Calculated properties

PBEsol+DMFT gives hexagonal Zr3V3SiAs2 (space group #189) a theoretical band-gap energy of 0.00 eV. DFT (PBEsol) predicts that trigonal TiZn2 (space group #164) (using the ScZn2 cell parameters) has a theoretical band-gap energy of 0.00 eV.